Simulation summary

1. rhombohedral yttrium oxyfluoride, interstitial copper (Cu_{i}): DD-RSH-CAM (remark: a lower state may be missing; less sure for a partly filled d or f shell; the carriers may be the host's own; a charge may not be stable; the host's gap may be too wide; this method missed its lab check) ε(3+/2+) − E_v 1.07 eV, E_c − ε(3+/2+) 7.45 eV